First-principles data

Calculations on AuCuSn (#139) with HSE06 (remark: doubtful: it includes the strain energy of another functional's geometry) yield a ΔEf of -0.10 eV/atom.